yttrium iridium silicide Y₂IrSi (Amm2) / RPA@r2SCAN / enthalpy of formation: -0.90 eV atom⁻¹
iron cobalt antimonide FeCo₂Sb (I4/mmm) / SevenNet-l3i5 (machine-learned potential) (remark: without LO-TO splitting) / highest optical phonon frequency at Γ: 190 cm⁻¹
indium aluminum nitride InAl₃N₄ (Pm) / PBEsol / mean atomic volume: 11.6 Å³/atom
KTlPdCl₃Br (Pm) / rVV10 (remark: doubtful) / hole effective mass m_h* harmonically averaged over directions: 1.428 m0
Cd₂Sn₂SSe₃ (Pmm2) / MACE-MPA-0 (machine-learned potential) / mean atomic volume: 25.1 Å³/atom
Cu-Ag-Al compound CuAg₂Al (I4/mmm) / LDA / mean atomic volume: 14.4 Å³/atom
Al3As2Sb (P3m1) / PBEsol+D3 / transverse elastic wave velocity in the polycrystal: 3.003 km s⁻¹ / Debye temperature (elastic): 340.5 K
Be2SnSiP4 (I-4), +2% biaxial strain in the (001) plane / PBEsol (remark: without LO-TO splitting) / highest optical phonon frequency at Γ: 597 cm⁻¹
Si₅CGe₄ (R3m), -1% uniaxial strain along [0001] / r2SCAN / mean atomic volume: 19.0 Å³/atom
Cu3Au-type ZrIr₃ / r2SCAN / min. optical phonon freq. at Γ (imag. as negative): 138.6 cm⁻¹
HP3-SiS₂ / PBEsol / directionally averaged lattice thermal conductivity κ_L at 300 K: 10.49 W/mK / κ_L (⊥ c, 300 K): 9.475 W/mK / c-axis κ_lat at 300 K: 12.53 W/mK / average κ_L at 300 K (isotopically pure): 10.65 W/mK
Li-Lu-Ni-Sn compound LiLuNiSn (F4̄3m) / HSE06 / calculated lowest direct band-gap energy E_dir: 1.071 eV